Simulation summary

amorphous MoO3 with 4.1 OH per nm² (a model of molybdenum's native oxide), reaction Ru(EtCp)2 → C14H17Ru* + H* (by C-H scission; Ru(EtCp)2 = bis(ethylcyclopentadienyl)ruthenium) at a full inhibitor layer of acetic acid (bound by AcOH + OH* → C2H3O2* + H2O; 4.1 per nm²), less one molecule per cell,, 1.46 nm² cell by rev-vdW-DF2//r2SCAN+rVV10 (remark: not checked against measurements; a structure isn't fully relaxed; one patch of a glass that a learned potential made; the reference layer relaxed to a lower form) -> final-state energy with products adsorbed, relative to reactants at infinite separation -0.10 eV
clean Mo(110) surface, reaction [C2H5S]* + Mo(CO)6 → [C2H5S]Mo(CO)5* + CO at a full inhibitor layer of diethyl sulfide (bound by Et2S → C2H5S* + C2H5*; 2.6 per nm²), 1.54 nm² supercell, gas pressure 10 Pa by transition-state theory on rev-vdW-DF2//r2SCAN+rVV10 (remark: not checked against measurements; from a constrained structure, not a true saddle; with estimated vibrations) -> Arrhenius activation energy of the reaction from the adsorbed state at 250 °C 0.98 eV, log10 of the surface reaction rate constant relative to the adsorbed state, k in s⁻¹, T = 250 °C -0.5, base-10 logarithm of the reverse rate coefficient in s⁻¹ at 250 °C 9.6, log10 of the reaction probability per surface collision at 250 °C -13.3
hydroxylated monoclinic ZrO<sub>2</sub>(-111) with 4.5 bridging OH nm⁻², reaction Ru(tmm)(CO)3 → Ru(tmm)(CO)2* + CO (Ru(tmm)(CO)3 = tricarbonyl(trimethylenemethane)ruthenium) at a full inhibitor layer of ethanol (bound by EtOH + OH* → C2H5O* + H2O; 4.5 per nm²), simulation cell cross-section 1.33 nm² by HSE06-D3(BJ)//r2SCAN+rVV10 (remark: not checked against measurements; other bonds change too) -> final-state energy with products adsorbed, relative to reactants at infinite separation 2.48 eV, reaction energy from the separated reactants to the separated products 1.48 eV
amorphous HfO2 with 6.7 OH per nm², reaction [C4H9S]* + ZnEt2 → Et* + [C4H9S]ZnEt (ZnEt2 = diethylzinc) at a full inhibitor layer of butanethiol (bound by BuSH + OH* → C4H9S* + H2O; 3.3 per nm²), 1.19 nm² cell by r2SCAN+rVV10 (remark: not checked against measurements; in the adsorbed product the ligand only bridges to the surface; one patch of a glass that a learned potential made) -> final-state energy with products adsorbed, relative to reactants at infinite separation -0.28 eV
clean W(110) surface, reaction HfCl4 → HfCl3* + Cl* at a full inhibitor layer of octylphosphonic acid (bound by OctPO3H2 → PC8H18O3* + ½ H2; 5.4 per nm²), 1.48 nm² supercell, gas pressure 10 Pa by transition-state theory on rev-vdW-DF2//r2SCAN+rVV10 (remark: not checked against measurements; a higher saddle may lie on the way; from a constrained structure, not a true saddle; includes a rearrangement of the surface; other bonds change too; the inhibitors move aside, over an unknown barrier; with estimated vibrations) -> log10 of the net rate per site in s⁻¹ at 150 °C, ignoring competing reactions -25.5, log10 of the net rate per site in s⁻¹ at 250 °C, ignoring competing reactions -20.9, log10 of the net rate per site in s⁻¹ at 350 °C, ignoring competing reactions -17.7
amorphous SiO<sub>2</sub> with 4.1 OH/nm², reaction Mo(CO)6 → Mo(CO)5* + CO at a full inhibitor layer of octylphosphonic acid (bound by OctPO3H2 + OH* → PC8H18O3* + H2O; 4.1 per nm²), less one molecule per cell,, simulation cell cross-section 1.45 nm² by ωB97M-V//r2SCAN+rVV10 (remark: not checked against measurements; one patch of a glass that a learned potential made; the reference layer relaxed to a lower form; the slab has a lower form) -> final-state energy with products adsorbed, relative to reactants at infinite separation 0.65 eV
uncovered cubic TaN(100) in a distorted form, reaction RuCpEt(CO)2 → C9H9O2Ru* + H* (by C-H scission, with the H going to the surface's N; RuCpEt(CO)2 = dicarbonyl(cyclopentadienyl)(ethyl)ruthenium), 1.54 nm² supercell, gas pressure 10 Pa by transition-state theory on rev-vdW-DF2//r2SCAN+rVV10 (remark: this method missed its lab check on sticking probabilities; a structure isn't fully relaxed; its electronic state is in doubt; the ideal slab's distortion is peculiar to this cell; with estimated vibrations) -> log10 of the surface reaction rate constant relative to the adsorbed state, k in s⁻¹, T = 250 °C -1.4
clean TiN(100), trihydrido(trimethylamine)aluminium adsorbed, simulation cell cross-section 1.16 nm² by optB88-vdW//r2SCAN+rVV10 (remark: not checked against measurements; its electronic state is in doubt) -> adsorption energy of the intact molecule, negative when bound -1.94 eV
(0001)-oriented hexagonal La<sub>2</sub>O<sub>3</sub> with a hydroxyl-terminated surface carrying 10.0 OH sites per nm², reaction O-H* + HfCl4 → O-HfCl3* + HCl at a full inhibitor layer of butanethiol (bound by BuSH + OH* → C4H9S* + H2O; 5.8 per nm²), 1.20 nm² supercell, gas pressure 10 Pa by transition-state theory on ωB97M-V//r2SCAN+rVV10 (remark: not checked against measurements; a higher saddle may lie on the way; from a constrained structure, not a true saddle; other bonds change too; the slab has a lower form; the surface has many forms, and lower ones may exist; with estimated vibrations) -> Arrhenius activation energy of the reaction from the adsorbed state at 250 °C 1.86 eV, log10 of the surface reaction rate constant relative to the adsorbed state, k in s⁻¹, T = 250 °C -5.7, log10 of the reaction probability per surface collision at 250 °C -19.5
amorphous RuO<sub>2</sub> film on Ru(0001) bearing 3.8 OH/nm² (model of the native oxide on Ru), reaction C3H9OSi* + H2O → C3H10OSi + OH* at a full inhibitor layer of (dimethylamino)trimethylsilane (bound by SiMe3(NMe2) + H* → SiC3H9* + C2H7N; 2.5 per nm²), simulation cell cross-section 1.57 nm² by RPBE//r2SCAN+rVV10 (remark: r2SCAN+rVV10 missed its lab check on layers' densities and losses; its electronic state is in doubt; one patch of a glass that a learned potential made) -> reaction energy from the separated reactants to the separated products -0.67 eV
bare Co(0001), reaction Co(CO)3(NO) → Co(CO)2(NO)* + CO*, 0.84 nm² cell, gas at 10 Pa by transition-state theory on rev-vdW-DF2//r2SCAN+rVV10 (remark: this method missed its lab check on sticking probabilities; the product can fall back, so it assumes a further step that takes 1 s) -> log10 of the net rate per site in s⁻¹ at 150 °C, ignoring competing reactions 0.6, log10 of the net rate per site in s⁻¹ at 250 °C, ignoring competing reactions 0.6, log10 of the net rate per site in s⁻¹ at 350 °C, ignoring competing reactions 0.5, log10 of the net rate per site in s⁻¹ at 450 °C, ignoring competing reactions 0.5
wurtzite ZnO(0001) surface hydroxylated with 5.6 OH/nm² at bridging sites, HfCl4 adsorbed on a full inhibitor layer of (dimethylamino)trimethylsilane (bound by SiMe3(NMe2) + H* → SiC3H9* + C2H7N; 2.8 per nm²), simulation cell cross-section 1.44 nm² by optB88-vdW//r2SCAN+rVV10 (remark: not checked against measurements; it binds more strongly between the inhibitors; the polar slab has an unscreened field) -> adsorption energy of the intact molecule, negative when bound -0.45 eV
GaN(0001) with θ(OH) = 0.75 and θ(H<sub>2</sub>O) = 0.25 per top-layer Ga atom, tricarbonyl(trimethylenemethane)ruthenium adsorbed, simulation cell cross-section 1.05 nm² by optB88-vdW//r2SCAN+rVV10 (remark: not checked against measurements; the polar slab has an unscreened field; the slab has a lower form) -> adsorption energy of the intact molecule, negative when bound -0.61 eV
Si(100)-(2×1), with one H on each dimer atom, carrying the product of MoOCl4 → MoOCl3* + Cl* (opening one of the surface's Si-Si bonds), reaction MoCl3(μ-O)* + H2 → MoHCl2(μ-O)* + HCl, 1.18 nm² supercell, gas pressure 10 Pa by transition-state theory on r2SCAN+rVV10 (remark: not checked against measurements; other bonds change too; the precursor's own reaction is doubtful) -> E<sub>a</sub> for desorption of the gaseous product (Arrhenius, 250 °C) 0.25 eV, log10 of the product desorption prefactor in s⁻¹ (250 °C) 14.6, log10[k<sub>des</sub>(product) (s⁻¹)] at 250 °C 12.2
a-WO<sub>3</sub> with 4.1 OH/nm² (W native oxide model), inhibitor layer of trimethoxy(propyl)silane (bound by Si(nPr)(OMe)3 + H* → SiC5H13O2* + CH4O), simulation cell cross-section 1.46 nm² by ωB97M-V//r2SCAN+rVV10 (remark: r2SCAN+rVV10 missed its lab check on layers' densities and losses; one patch of a glass that a learned potential made) -> saturation density of molecules, until sites are exhausted or further molecules bind over 0.5 eV more weakly than the first 2.0 molecules per nm²
clean NiAl(110), reaction [C4H9S]* + HfCl4 → Cl* + [C4H9S]HfCl3 at a full inhibitor layer of butanethiol (bound by BuSH → C4H9S* + ½ H2; 6.5 per nm²), simulation cell cross-section 0.92 nm² by optB88-vdW//r2SCAN+rVV10 (remark: not checked against measurements; a higher saddle may lie on the way; an inhibitor lifts off the surface, over an unknown barrier; an unconfirmed saddle) -> apparent barrier (transition state vs. separated reactants) 0.82 eV, activation energy from the adsorbed state 1.28 eV
amorphous Al<sub>2</sub>O<sub>3</sub> with 7.2 OH/nm², reaction ZnEt2 → ZnEt* + Et* (ZnEt2 = diethylzinc), 1.11 nm² supercell, gas pressure 10 Pa by transition-state theory on rev-vdW-DF2//r2SCAN+rVV10 (remark: this method missed its lab check on sticking probabilities; an approximate top, which may be no true saddle; one patch of a glass that a learned potential made; other bonds change too; the product can fall back, so it assumes a further step that takes 1 s; the slab has a lower form; with estimated vibrations) -> log10 of the net rate per site in s⁻¹ at 150 °C, ignoring competing reactions -15.5, log10 of the net rate per site in s⁻¹ at 250 °C, ignoring competing reactions -15.3, log10 of the net rate per site in s⁻¹ at 350 °C, ignoring competing reactions -15.1, log10 of the net rate per site in s⁻¹ at 450 °C, ignoring competing reactions -14.9
4H-SiC(0001) with 1 ML of OH (one atop each surface Si), bis(cyclopentadienyl)ruthenium adsorbed, simulation cell cross-section 0.98 nm² by optB88-vdW//r2SCAN+rVV10 (remark: not checked against measurements; on the hexagonally stacked one of this polytype's two terraces) -> adsorption energy of the intact molecule, negative when bound -0.65 eV
a-Si<sub>3</sub>N<sub>4</sub> with 4.3 F/nm² and 4.3 NH/nm², reaction Hf(MeCp)2Me(OMe) → Hf(MeCp)2(OMe)* + Me* (opening one of the surface's Si-N bonds; Hf(MeCp)2Me(OMe) = methoxo(methyl)bis(methylcyclopentadienyl)hafnium), simulation cell cross-section 1.16 nm² by r2SCAN+rVV10 (remark: its edge-sharing tetrahedra may be unusually reactive; one patch of a glass that a learned potential made; the slab has a lower form) -> bond distance of the new Hf-N bond in the final state 2.13 Å, bond distance of the new C-Si bond in the final state 1.86 Å
bare Ru(0001), reaction [C2H4S2]H* + Hf(NMe2)4 → [C2H4S2]Hf(NMe2)3* + HNMe2 (Hf(NMe2)4 = tetrakis(dimethylamido)hafnium) at a full inhibitor layer of 1,2-ethanedithiol (bound by ethanedithiol → C2H5S2* + ½ H2; 3.2 per nm²), less one molecule per cell,, 1.57 nm² cell, gas at 10 Pa by transition-state theory on optB88-vdW//r2SCAN+rVV10 (remark: not checked against measurements; with estimated vibrations) -> log10 of the net rate per site in s⁻¹ at 150 °C, ignoring competing reactions 4.1, log10 of the net rate per site in s⁻¹ at 250 °C, ignoring competing reactions 3.4, log10 of the net rate per site in s⁻¹ at 350 °C, ignoring competing reactions 1.9
bare Ge(100) in the p(2×2) buckled-dimer reconstruction, reaction Si3H8 → SiH2(SiH3)* + SiH3*, 1.28 nm² supercell, gas pressure 10 Pa by transition-state theory on optB88-vdW//r2SCAN+rVV10 (remark: r2SCAN+rVV10 missed its lab check on sticking probabilities; a lower path may exist; with estimated vibrations) -> log10 of the net rate per site in s⁻¹ at 150 °C, ignoring competing reactions -4.6, log10 of the net rate per site in s⁻¹ at 250 °C, ignoring competing reactions -3.9, log10 of the net rate per site in s⁻¹ at 350 °C, ignoring competing reactions -3.4, log10 of the net rate per site in s⁻¹ at 450 °C, ignoring competing reactions -3.0
bare WC(0001), ending in W, reaction Mo(CO)6 → MoC4O4* + CO* + CO*, 0.88 nm² cell by r2SCAN+rVV10 (remark: not checked against measurements; other bonds change too) -> reaction energy from the separated reactants to the adsorbed products, with the surface annealed -5.55 eV
bare Cu(111), reaction Mo(PhEt)2 → Mo(PhEt)* + PhEt* (Mo(PhEt)2 = bis(ethylbenzene)molybdenum), 1.48 nm² cell by r2SCAN+rVV10 (remark: this method missed its lab check on barriers; a structure isn't fully relaxed; the path was followed in a higher electronic state; the saddle covers only part of the step) -> apparent barrier (transition state vs. separated reactants) -0.18 eV
bare NiSi(010) surface, indexed in Pnma with b as the shortest axis, MoCl5 adsorbed on a full inhibitor layer of (dimethylamino)trimethylsilane (bound by SiMe3(NMe2) → SiC5H14N* + ½ H2; 0.9 per nm²), 1.13 nm² supercell, gas pressure 10 Pa by transition-state theory on optB88-vdW//r2SCAN+rVV10 (remark: not checked against measurements; the slab has a lower form; with estimated vibrations) -> base-10 logarithm of the equilibrium fractional coverage of the intact adsorbate at 400 °C, without reactions 0.0